Calculated properties

| formula | space group | expt. | theory | result |
|---|---|---|---|---|
| Sc2S3 | P-1 | Sc2S3 (Fddd): band gap 2.8 eV | GW (G0W0@r2SCAN) | calculated band gap 2.7 eV |
| potassium tin telluride K2SnTe3 | Cmce | - | r2SCAN+rVV10 | mean Bader charge (K) 0.79 e; mean Bader charge (Sn) 0.79 e; mean Bader charge (Te) -0.79 e |
| scandium rhodium phosphide Sc2Rh6P | Fm-3m | - | r2SCAN meta-GGA | volume 15 Å³/atom |
| Mg6Ir3Zn intermetallic | C2/m | - | r2SCAN meta-GGA | electrons per atom (filled shells, Ir 5d) 8.5; band centre from the Fermi level (filled shells, Ir 5d) -2.85 eV; electrons per atom (filled shells, Zn 3d) 10; band centre from the Fermi level (filled shells, Zn 3d) -7.41 eV |